Calculated properties

formula & space group & system & method & remark & result \\
\hline
gaseous Ru(allyl)Cl(CO)2 & - & name: (allyl)dicarbonylchlororuthenium & ωB97X-D3(BJ) & - & smallest C-Ru-allyl angle 92 degrees; largest C-Ru-allyl angle 136 degrees; Cl-Ru-allyl angle 97 degrees \\
gas-phase dissociative electron attachment e⁻ + AlMe2(CH2SiMe3) → AlMe(CH2SiMe3)⁻ + CH3 & - & - & B2GP-PLYP-D3(BJ)//ωB97X-D3(BJ) & not checked against measurements & thermochemical reaction threshold ΔE(0 K) 2.50 eV \\
Mo(110)-(2×1) with 0.5 ML of O in threefold hollow sites & - & I atom (bonded to Hf) of intact adsorbed HfI4, at a coverage of 0.89/nm² & r2SCAN ΔSCF on r2SCAN+rVV10 geometries & not checked against measurements; a charge-transfer final state, so the main line may lie higher & BE(I 3d5/2) + Φ(adsorbate-free surface) − BE(I 3d5/2, I bonded to Hf in HfI₄ gas) -1.92 eV; I 3d5/2 final-state shift (screening part only) vs. Hf-bonded I in HfI₄(g), after adding the adsorbate-free surface work function -1.56 eV \\
bare Cu(111) surface & - & C atom (bonded to 3 H and Si; one of 2 alike) of intact adsorbed SiMe2(NMe2)2, at a coverage of 1.14/nm² & PBEsol ΔSCF on r2SCAN+rVV10 geometries & its lab check passed, but had no case like this; the hole is probably overscreened in this small cell & C 1s core-level binding energy relative to EF (calibrated against one experimental peak) 284.66 eV \\
Cu at the Σ5 (310)[001] symmetric tilt grain boundary in fcc Rh & - & one solute atom per 0.91 nm² & PBEsol & only its sign in r2SCAN was checked against measurements & Rice-Wang change in work of separation per solute atom, solute left in its as-cleaved position (negative if embrittling) -0.05 eV \\
bare Ru(0001) surface & - & C atom (bonded to 2 H, C and Ru; one of 2 alike) of intact adsorbed tricarbonyl(2,3-dimethylbutadiene)ruthenium, at a coverage of 0.99/nm² & r2SCAN on r2SCAN+rVV10 geometries & at best metastable, as a reacted form is lower; a charge-transfer final state, so the main line may lie higher & final-state Bader charge of C, including the core-hole charge -1.19 e; change in adsorbate Bader electron population from the ground state to the core-hole state (overestimates electron transfer) 0.80 \\
gaseous Pd(allyl) & - & name: (allyl)palladium & r2SCAN-D4//ωB97X-D3(BJ) & not checked against measurements & VIE 6.49 eV; adiabatic ionisation energy 6.35 eV; adiabatic electron affinity (rearranged anion) 0.99 eV; VDE of the rearranged anion 1.27 eV \\
H-covered GaN(0001), with one In atom in the nearest like top site that isn't bonded to the site & - & reaction H* + H* → H2(g) (recombinative desorption) at two neighbouring top atoms (Ga-H and Ga-H), H on three top atoms in four, 1.05 nm² cell & RPBE//r2SCAN+rVV10 & not checked against measurements & energy change of reaction, final state = separated products 1.98 eV \\
gas-phase dissociation TiCl2(NMe2) → TiCl(NMe2) + Cl & - & - & r2SCAN-D4//ωB97X-D3(BJ) & not checked against measurements & bond dissociation energy D_0 4.98 eV \\
beryllium oxide (BeO) & P6₃mc & glide on (0001) with slip vector 1/3[21̄1̄0], shuffle-type slip plane & r2SCAN & not checked against measurements & unstable stacking energy, atoms relaxed only perpendicular to the fault plane 2924 mJ/m²; normalised shear displacement at the peak of the γ-line, out-of-plane relaxation only 0.5; τ_max (relaxed only along the normal) 35.42 GPa \\
a-In-Zn-O (cation ratio In:Zn = 1:2) & - & Zn atom (bonded to 5 O; 3.38 Å from the defect) at an O vacancy (charge +2; the missing O was bonded to 3 In and 2 Zn; nearest metals Zn at 2.2 Å, In at 2.4 Å, In at 2.4 Å, Zn at 2.4 Å and In at 2.6 Å) & r2SCAN & not checked against measurements; a learned potential made the glass; without the cell's charged background, about 0.2 eV higher per unit of positive charge; with the core hole its sign may differ & initial-state zinc 1s core-electron binding energy minus its mean value in the film without defects 0.07 eV; initial-state Zn 1s core-level binding energy shift relative to the same atom in the defect-free structure 0.03 eV \\
cadmium telluride (CdTe) & F4̄3m & Cu interstitial at the (111) coherent twin boundary, rotation-type twin, total supercell charge +1 & r2SCAN & not checked against measurements & minimum segregation energy over sites in the planar fault, for the side of the polar fault on which the defect has the lower energy, negative if bound to the fault -0.034 eV \\
reactant complex of the gas-phase reaction Si(CH3)3(N(CH3)2) + SiH3OH → Si(CH3)3(OSiH3) + HN(CH3)2 & - & singlet; second reactant: a molecular model of a lone silanol, in its smallest model; surface modeled: silica & PW6B95-D3(BJ)//ωB97X-D3(BJ) & not checked against measurements & ΔH(298 K) relative to separated reactants -33.6 kJ mol⁻¹ \\
a free-standing (010) film of 6 cation layers cut from monoclinic (P21/c) HfO2 & - & with 2 HCl taken up on each face per 26 Å² cell & HSE06 on r2SCAN+rVV10 geometries & not checked against measurements; sensitive to the arrangement of H; the k-mesh can miss a band edge & electron affinity (EA) based on the bulk conduction band edge, averaged over the top and bottom surfaces 3.53 eV \\
missing oxygen atom near the interface of o-Hf₀.₅Zr₀.₅O₂(100) on a-SiO₂ & - & site 4.5 Å inside orthorhombic Hf₀.₅Zr₀.₅O₂, counted from interface 1, coordinated to 2 Hf and 1 Zr & HSE06 & one site in one model & total spin magnetisation in charge state +2 0.00 μB; closest Zr···Hf approach across the vacancy at charge state +2 3.85 Å \\
rhombohedral (R3m) InGaZnO₄ in which 4% of the Ga is replaced by Al ([Al] = 4.9×10²⁰ cm⁻³) & - & crystal with separate Ga and Zn layers, neutral dopants in a periodic supercell, undoped r2SCAN lattice parameters, without SOC & r2SCAN & not checked against measurements & change in VBM energy due to doping, with the host atom cores as reference -0.004 eV; spectral weight PKm(k) of the valence band edge state 100 %; atom-projected weight of Al at the valence band edge EV 0.0 %; CBM shift upon doping, with host-core alignment 0.017 eV; remaining spectral weight at the bottom of the conduction band 100 %; percentage contribution of aluminum to the conduction band minimum (CBM) 0.3 % \\
regular Si-Si bond with added 2 F near the interface of SiO2 on Si(001) (model 2) & - & distance from interface 1 into the Si: 1.9 Å & HSE06 & one site in one model; not checked against measurements & reaction energy ΔE for passivation with a reservoir of F₂ molecules (Fermi level in the middle of the silicon band gap, negative when exothermic) -7.86 eV; passivation reaction energy (negative if exothermic) from 2 HF, releasing H2 (Fermi level at mid-gap of Si) -2.05 eV \\
polar orthorhombic (Pca21) Hf0.5Zr0.5O2 with Al on 6.25% of the cation sites and compensating vacancies on 1.56% of the O sites & - & (001) film at 0% biaxial strain, one quasi-random Hf15Zr15Al2O63 cell, uniform polarization reversal with the polar and spacer layers swapping roles & r2SCAN+rVV10 & - & V/N_cation at the transition state 33.32 Å3; calculated bandgap energy (at the transition state) 3.96 eV \\
oxygen interstitial in melt-quenched amorphous InGaZnO₄ (270 K/ps) & - & at a site where it rests at charge 0 as a peroxide ion, with O bonded to In at 2.16 Å, In at 2.19 Å, Zn at 2.37 Å, and O bonded to Zn at 1.96 Å, Zn at 2.06 Å & HSE06 (relaxed in HSE06) & a learned potential made the glass; not checked against measurements, and a related check on crystals missed; one site in one model & charge-state transition level (2−/0) referenced to the VBM 1.61 eV \\
lead zirconium titanium oxide (Pb₂ZrTiO₆) & R3m & Zr-site Sb (SbZr) & r2SCAN with HSE06 band edges & a further charge may be stable; this method missed its lab check & only thermodynamically stable charge state 1 e \\
tantalum nitride (TaN) & P6̄m2 & freestanding 0.43 nm (0001) film, 3 atomic layers thick, Ta-terminated top and bottom, current in the [11̄00] direction at 300 K & PBEsol + non-self-consistent spin-orbit coupling on rescaled r2SCAN geometries & not checked against measurements; functionals differ widely on its moments & ballistic conductance per unit width at E − EF = -0.2 eV 10.0 G₀/nm; ballistic conductance per unit width at E − EF = -0.1 eV 9.53 G₀/nm; ballistic conductance per unit width at E − EF = +0.1 eV 6.52 G₀/nm; ballistic conductance per unit width at E − EF = +0.2 eV 3.78 G₀/nm \\
alpha-Al2O3 & R-3c & Ca on Al's site, net spin 1 μB at charge 0 and 0 μB at charge -1 & DD-r2SCAN & from an extrapolated curve; such barriers missed their lab check, and real ones can be far lower & Eb,p (classical, CC diagram, q = -1 before capture) 0.08 eV \\
Al3Ni & Pnma & (101) top surface, current in that plane and perpendicular to [010], single crystal with fully diffuse surfaces & r2SCAN + a Boltzmann size-effect model & not checked against measurements; its bulk resistivity comes from a calculation that missed its lab check & electrical resistivity at T = 295 K for a square cross-section interconnect line with 5 nm width 51.3 uOhm cm; electrical resistivity at T = 295 K for a square cross-section interconnect line with 10 nm width 32.8 uOhm cm; electrical resistivity at T = 295 K for a square cross-section interconnect line with 20 nm width 23.4 uOhm cm \\
In-Ga-Zn oxide (amorphous, 5:1:3 metal atomic ratio) & - & O atom (bonded to 3 In and 1 Zn; 2.36 Å from the defect) at an O vacancy (charge +2; the missing O was bonded to 4 In; nearest metals In at 2.2 Å, In at 2.4 Å, In at 2.4 Å, In at 2.4 Å and Zn at 3.6 Å) & HSE06 on r2SCAN geometries & such values missed their lab check; a learned potential made the glass; the sign means little, as η is near 1 & C_Q (e²qQ/h) of ¹⁷O 3.00 MHz \\
SiGe cluster model Ge(SiH₃)₂(OH)-H undergoing Ge-H oxidation by H₂O₂ in water & - & single-step oxidation in 1 M etchant, 3 extra water molecules treated explicitly & LC-ωPBE-D3(BJ)/SMD//B3LYP-D4 & this method missed its lab check; the change with temperature is unreliable; B3LYP-D4 and ωB97M-V disagree, so the saddle may be misplaced; ωB97M-V's barriers for Ge and SiGe are far above those from measured etch rates & log10 of the pseudo-first-order Eyring rate constant per bond in s⁻¹ at 80 °C and 1 mol/L etchant -15.0 \\
gas-phase dissociative electron attachment e⁻ + BCl2(OSiMe3) → BCl2⁻ + OSiMe3 & - & - & B2GP-PLYP-D3(BJ)//ωB97X-D3(BJ) & not checked against measurements & thermochemical reaction threshold ΔE(0 K) 5.31 eV \\
gaseous InH2(SMe) & - & name: dihydrido(methanethiolato)indium & B2GP-PLYP-D3(BJ)//ωB97X-D3(BJ) & not checked against measurements & VIE 8.92 eV; adiabatic ionisation energy 8.43 eV; vertical electron affinity EA_v 0.11 eV; adiabatic electron affinity EA_ad 0.68 eV; vertical detachment energy of the anion 1.47 eV \\
Al & Fm3̄m & freestanding 0.69 nm (111) film, thickness: 3 atomic layers, adsorbate: N (ordered, top side only), coverage: 7.3 atoms/nm² & PBEsol on rescaled r2SCAN geometries & not checked against measurements & adsorption energy per N atom relative to ½ N₂ (negative = bound, no ZPE) -1.19 eV \\
a free-standing (111) film of 5 cation layers cut from monoclinic (P21/c) ZrO2 & - & with 3 H2O taken up on each face per 49 Å² cell & r2SCAN on r2SCAN+rVV10 geometries & the same calculation in r2SCAN+rVV10 missed its lab check & γ_surf (mean of both faces, relative to the crystal and free H2O at 0 K) 0.03 J m-2; ΔE per adsorbed H₂O with respect to the clean film (negative when adsorption is favored) -1.345 eV \\
gaseous HfCl3(NHtBu) & - & name: (tert-butylamido)trichlorohafnium & B2GP-PLYP-D3(BJ)//ωB97X-D3(BJ) & not checked against measurements & VIE 9.36 eV; adiabatic ionisation energy 8.80 eV; vertical electron affinity EA_v -0.09 eV; adiabatic electron affinity EA_ad 0.50 eV; vertical detachment energy of the anion 1.63 eV \\
aluminum nitride (AlN) & P6₃mc & ordered alloy with C substituting for 1 of 8 Al atoms, WZ structure, P3m1 Al₇CN₈ cell, charge state q = 0, tension ∥ [0001], other σij = 0 & PBEsol & not checked against measurements; earlier instabilities weren't tested & relative change in theoretical tensile strength σth vs. the pure host -33.5 % \\
beta-Si₃N₄ & - & O interstitial neighboring N-site C (Oᵢ–C_N), charge +2, spin 1/2, on the N site with 3 Si at a mean 1.73 Å, about C1 symmetry, nucleus: N with 3 Si at 1.70 to 1.77 Å, 2.87 Å from the atom with the most spin & r2SCAN on HSE06 geometries & in a test radical the isotropic part was over 25% off the all-electron value & a_iso(¹⁴N) 8.17 MHz; nitrogen-14 anisotropic hyperfine parameter (A∥ − a)/2 1.98 MHz \\